Computed values

| compound | space group | system | theory | remark | CBM effective mass [m₀] |
|---|---|---|---|---|---|
| SrCu2SiS4 | I-42m | - | HSE06 | doubtful | 0.48 |
| monoclinic InGaAl4Te6 | Cm | - | r2SCAN+D3(BJ) | - | 0.39 |
| monoclinic CsRb2InBrCl3 | Pm | - | r2SCAN+rVV10 | - | 0.71 |
| CdScAsSe | R3m | - | HSE06 | - | 0.21 |
| monoclinic Pb5ZnSe6 | C2/m | - | PBEsol | doubtful | 0.16 |
| tetragonal CdAt2 | P42/nmc | - | LDA | - | 0.11 |
| orthorhombic Hg4Br3Cl3I2 | Fmm2 | - | HSE06+D3(BJ) | - | 0.26 |
| monoclinic Cd5HgSe2Te4 | C2 | - | r2SCAN | - | 0.07 |
| triclinic La2Au2S5O | P1 | - | PBEsol | - | 0.52 |
| tetragonal Cs3RbSe2 | P-4m2 | - | WC | - | 0.41 |
| Ba4MgSe5 | R-3m | - | HSE06 | - | 0.43 |
| NaPSSe2 | Immm | - | PBEsol | doubtful | 0.46 |
| monoclinic Lu3GaC2F4 | Cm | - | r2SCAN | - | 1.02 |
| tetragonal BaHfN2 | I-42d | - | PBEsol | - | 0.35 |
| orthorhombic NaO | Immm | - | LDA | - | 0.73 |
| rhombohedral BaSrLaRuO6 | R3 | - | r2SCAN | not the ground state | 0.91 |
| ZrP2O6F2 | P-3m1 | - | AK13 | doubtful | 1.46 |
| tetragonal InGa2Al2P5 | I-4m2 | - | PBEsol | - | 0.29 |
| monoclinic Rb4H2O2BrCl | Pm | - | PBEsol | - | 0.40 |
| CuGeNO | Pmmn | - | HSE06 | - | 0.30 |
| cubic Rb2TeBr6 | - | in the Cs2TeBr6 lattice | r2SCAN | - | 0.46 |
| tetragonal BaBe2As2 | I4/mmm | - | r2SCAN | - | 0.50 |
| tetragonal AgCuIn2S4 | I-42m | - | HISS | - | 0.18 |
| rhombohedral Sr3Bi2O4Te2 | R-3m | - | rVV10 | - | 0.48 |